First-principles data

Formula	Symmetry	Functional	Result
triclinic Tl2GaCrCl6	P-1, no. 2	r2SCAN+U+rVV10	energy offset ΔE to the next same-spin valence band 0.53 eV
CdCl2-type cobalt chloride	-	r2SCAN+U+rVV10	energy offset ΔE to the next same-spin valence band 0.00 eV
monoclinic K2AcNpSe4	P2/m, no. 10	r2SCAN+rVV10	energy offset ΔE to the next same-spin valence band 0.24 eV
monoclinic Bi2MgMnO6	P21/c, no. 14	r2SCAN+U	energy offset ΔE to the next same-spin valence band 0.16 eV
tetragonal Ba3Tc2O7	I4/mmm, no. 139	DFT (r2SCAN)	energy offset ΔE to the next same-spin valence band 0.00 eV
rhombohedral MnHfO3	R-3, no. 148	r2SCAN+U	energy offset ΔE to the next same-spin valence band 0.08 eV
triclinic HgMnO3	P-1, no. 2	r2SCAN+U	energy offset ΔE to the next same-spin valence band 0.04 eV
monoclinic Ba7Ca2Mn3Cr2O20	C2/m, no. 12	r2SCAN+U	energy offset ΔE to the next same-spin valence band 0.02 eV
rhombohedral Na2TlNpBr6	R3, no. 146	r2SCAN+rVV10	energy offset ΔE to the next same-spin valence band 0.09 eV; energy distance to the opposite-spin VBM 1.38 eV
orthorhombic Ag2MnSnTe4	Pmn21, no. 31	r2SCAN+rVV10	energy offset ΔE to the next same-spin valence band 0.07 eV
monoclinic InTiVCl6	C2/c, no. 15	r2SCAN+U+rVV10	energy offset ΔE to the next same-spin valence band 0.00 eV
trigonal barium nickel tantalate (Ba3NiTa2O9)	P-3m1, no. 164	r2SCAN+U	energy offset ΔE to the next same-spin valence band 0.01 eV
monoclinic K3FeIn2O6	C2/m, no. 12	r2SCAN+U	energy offset ΔE to the next same-spin valence band 0.00 eV
orthorhombic Ni2(SeO3)F2	Pnma, no. 62	r2SCAN+U	energy offset ΔE to the next same-spin valence band 0.00 eV
monoclinic CeTiO3Br	C2/m, no. 12	r2SCAN+U	energy offset ΔE to the next same-spin valence band 0.00 eV; energy distance to the opposite-spin VBM 2.57 eV
CsNiScF6	Imma	r2SCAN+U	energy offset ΔE to the next same-spin valence band 0.00 eV